trigonal In2AlNSb2 (space group P3m1) by MS0 => density of states within about 0.2 eV of the Fermi level 0.162 states/eV per atom
orthorhombic Y2SeSCl2 (space group Pmm2) by DFT-LDA => volume 25.5 Å³ per atom